Computed values

Within HSE06, C on O's site with added H near the interface of amorphous SiO2 on amorphous InGaZnO4 (model 2) (1.9 Å into the amorphous InGaZnO4 from interface 1) (remark: one site in one model; a metastable level; the glass itself may hold the carrier; includes a wider rearrangement of the stack; an unsure charge correction; its depth differs with its charge; this method missed its lab check) is found to have a (+4/+3) charge transition level above the a-InGaZnO4 VBM of 1.93 eV.